Calculated properties

Q: What does r2SCAN meta-GGA give for La6Ir2Pt in P-31m?
A: The principal EFG component Vzz at the Ir site is -2.82 ×10²¹ V/m² and the ηQ(Ir) is 0.00.

Task: estimate the r2SCAN meta-GGA result for HfRuIr2 in P4/mmm.
Answer: principal EFG component Vzz at the Hf site -2.40 ×10²¹ V/m², size of the Hf NMR quadrupolar coupling CQ 195 MHz, highest Hf NQR frequency 41.8 MHz and principal EFG component Vzz at the Ru site 1.58 ×10²¹ V/m²

Q: What does r2SCAN meta-GGA give for SrCa3Au in P21/m?
A: The principal EFG component Vzz at the Au site is -15.5 ×10²¹ V/m² and the ηQ(Au) is 0.12.

Task: estimate the r2SCAN meta-GGA result for Hg2Mo5O16 in P2/c.
Answer: principal EFG component Vzz at the Hg site -32.2 ×10²¹ V/m², ηQ(Hg) 0.13, size of the Hg NMR quadrupolar coupling CQ 301 MHz and highest Hg NQR frequency 151 MHz

Task: estimate the r²SCAN+rVV10 result for HgV2O2F8 in P-1.
Answer: principal EFG component Vzz at the Hg site -18.6 ×10²¹ V/m², ηQ(Hg) 0.80, size of the Hg NMR quadrupolar coupling CQ 175 MHz and highest Hg NQR frequency 96.1 MHz

Task: estimate the r2SCAN meta-GGA result for CaPdPtIn5 in Imm2.
Answer: principal EFG component Vzz at the Pt site 7.08 ×10²¹ V/m² and ηQ(Pt) 0.20

Task: estimate the r2SCAN meta-GGA result for ScPtCu in Cmcm.
Answer: principal EFG component Vzz at the Pt site -21.8 ×10²¹ V/m² and ηQ(Pt) 0.39

Q: What does r2SCAN meta-GGA give for Rh2Au2Zn3 in R-3m?
A: The principal EFG component Vzz at the Au site is 0.84 ×10²¹ V/m², the ηQ(Au) is 0.00, the size of the Au NMR quadrupolar coupling CQ is 11.1 MHz and the highest Au NQR frequency is 5.55 MHz.

Q: What does r2SCAN meta-GGA give for Fe7Ir in I4/mmm?
A: The principal EFG component Vzz at the Ir site is -0.29 ×10²¹ V/m², the ηQ(Ir) is 0.00, the size of the Ir NMR quadrupolar coupling CQ is 5.63 MHz and the highest Ir NQR frequency is 2.81 MHz.

Q: What does r2SCAN meta-GGA give for V12PtGe3 in Pmmm?
A: The principal EFG component Vzz at the Pt site is -4.90 ×10²¹ V/m² and the ηQ(Pt) is 0.25.

Q: What does r2SCAN meta-GGA give for MgTiIrPt in I-4m2?
A: The principal EFG component Vzz at the Ir site is 8.70 ×10²¹ V/m², the ηQ(Ir) is 0.00, the size of the Ir NMR quadrupolar coupling CQ is 172 MHz and the highest Ir NQR frequency is 85.8 MHz.

Task: estimate the r²SCAN+rVV10 result for Ba4AuBi2 in R-3m.
Answer: principal EFG component Vzz at the Au site -0.58 ×10²¹ V/m², ηQ(Au) 0.00, size of the Au NMR quadrupolar coupling CQ 7.73 MHz and highest Au NQR frequency 3.86 MHz

Task: estimate the r²SCAN+rVV10 result for Y4AuTeSe2 in P2/m.
Answer: principal EFG component Vzz at the Au site -24.7 ×10²¹ V/m², ηQ(Au) 1, size of the Au NMR quadrupolar coupling CQ 326 MHz and highest Au NQR frequency 188 MHz

Task: estimate the r2SCAN meta-GGA result for Cr2CoIr in I4/mmm.
Answer: principal EFG component Vzz at the Ir site 6.50 ×10²¹ V/m², ηQ(Ir) 0.39, size of the Ir NMR quadrupolar coupling CQ 128 MHz and highest Ir NQR frequency 65.7 MHz

Q: What does r2SCAN meta-GGA give for Ta4IrC2 in Cmcm?
A: The principal EFG component Vzz at the Ir site is 31.1 ×10²¹ V/m², the ηQ(Ir) is 0.41, the size of the Ir NMR quadrupolar coupling CQ is 613 MHz, the highest Ir NQR frequency is 315 MHz and the ηQ(C) is 0.18.

Q: What does r2SCAN meta-GGA give for Ca3PdPt6B2 in R-3m?
A: The principal EFG component Vzz at the Pt site is -22.7 ×10²¹ V/m² and the ηQ(Pt) is 0.22.